Within B3LYP-D4/C-PCM with no outer waters, [SiO(C3H4O3)(OH)2]²⁻ dissolved in water (tetrahedral, singlet, ligand bound by 1 alcohol O; ligand, in any protonation state: L-lactate) is found to have a highest vibrational wavenumber in the harmonic approximation of 3810 1/cm.